* Ni2FePdO6 [R3]: r2SCAN+U mean phonon frequency 361 cm-1, Debye temperature from the mean phonon frequency 693 K, largest phonon band gap 0 cm-1, ZPE 67.2 meV/atom, specific heat at constant volume at 298 K 0.509 J/(g K)